Calculated properties

Cs1 H2 Na1 Pd1 (No. 160) by DFT-PBEsol => hole mass (harmonic mean over directions) 2.080 m_e
Al3 Ga2 P5 (No. 119), at 3 GPa by DFT (r2SCAN) (remark: without LO-TO splitting) => highest zone-center phonon 494 cm⁻¹
C2 Cr1 Mo1 V1 W1 (No. 99) by DFT (r2SCAN) => lowest optical phonon at the zone centre (negative if imaginary) 126.2 cm⁻¹
HBr phase III, at 1.5 GPa by vdW-DF-cx => lowest optical phonon at the zone centre (negative if imaginary) 61.27 cm⁻¹